Computed values

Calculations on Li2NiO2 (space group Immm) with r²SCAN+U yield an electron Fröhlich parameter αe of 2.02, an electron polaron binding energy Ep of 164 meV, a polaronic electron mass of 2.4 m0, a valence-band Fröhlich constant of 3.01, an Eb (hole polaron) of 247 meV and a mean polar LO phonon energy of 80 meV.
Calculations on BaSrMgAs2 (space group Cmc21) with r²SCAN+rVV10 and r²SCAN yield an electron Fröhlich parameter αe of 0.984, an electron polaron binding energy Ep of 23 meV, a polaronic electron mass of 0.44 m0, a valence-band Fröhlich constant of 1.20, an Eb (hole polaron) of 28 meV and a polaron mass for holes of 0.72 m0.
With r²SCAN, we obtain for BaZnO2 (space group P3121) an electron Fröhlich parameter αe of 1.93, an electron polaron binding energy Ep of 100 meV, a polaronic electron mass of 0.57 m0, a valence-band Fröhlich constant of 5.39, an Eb (hole polaron) of 297 meV and a polaron mass for holes of 15 m0.
With r²SCAN+rVV10 and r²SCAN, we obtain for Pb4O2(SO4)(OH)2 (space group P-1) an electron Fröhlich parameter αe of 3.63, an electron polaron binding energy Ep of 137 meV, a polaronic electron mass of 2.1 m0, a valence-band Fröhlich constant of 6.83 and a mean polar LO phonon energy of 36 meV.
With r²SCAN, we obtain for AgBiOF2 (space group Cmcm) an electron Fröhlich parameter αe of 2.68, an electron polaron binding energy Ep of 116 meV, a polaronic electron mass of 1.0 m0 and a mean polar LO phonon energy of 42 meV.
Calculations on InTe (space group P63/mmc) with r²SCAN+rVV10 and r²SCAN yield an electron Fröhlich parameter αe of 0.322, an electron polaron binding energy Ep of 6.6 meV, a polaronic electron mass of 0.29 m0, a valence-band Fröhlich constant of 0.379, an Eb (hole polaron) of 7.8 meV and a polaron mass for holes of 0.23 m0.
With r²SCAN+rVV10 and r²SCAN, we obtain for GaSiTe (space group R-3m) an electron Fröhlich parameter αe of 0.150, an electron polaron binding energy Ep of 3.7 meV, a polaronic electron mass of 0.26 m0, a valence-band Fröhlich constant of 0.183, an Eb (hole polaron) of 4.5 meV and a polaron mass for holes of 0.26 m0.
With r²SCAN, we obtain for Sr4Cu2O7 (space group P21/c) an electron Fröhlich parameter αe of 2.69, an electron polaron binding energy Ep of 123 meV, a polaronic electron mass of 5.8 m0, a valence-band Fröhlich constant of 1.84, an Eb (hole polaron) of 86 meV and a polaron mass for holes of 2.0 m0.